Calculated properties

r2SCAN-D4 gives zirconium in a silica zeolite of chabazite topology with 1 germanium atoms a BE of H₂O of 89.9 kJ/mol, a BE of CH₃CN of 109 kJ/mol, a ρ_calc of 1.72 g/cm3 and a maximum free sphere diameter D_f of 3.5 Å.
r2SCAN-D4 gives CAN-SiGeO₄ with 9 bridging CF₂ groups a BE of H₂O of 34.8 kJ/mol and a ρ_calc of 2.55 g/cm3.